Computed values

Task: estimate the r²SCAN result for In1 Ir1 Rh1 Sc1 in F-43m.
Answer: optical absorption per unit volume of a small spherical particle in water between 400 and 700 nm 17 μm²/μm³ and optical absorption per unit volume of a small spherical particle in water between 700 and 1350 nm 4.7 μm²/μm³

Q: What does r²SCAN give for F6 In3 K1 O2 in P-3m1?
A: The m<sub>e</sub>* is 0.57 mₑ.